Calculated properties

DFT (PBEsol) gives Zr2TiAl (Fm-3m) (remark: without LO-TO splitting) a highest zone-center phonon of 276 cm⁻¹.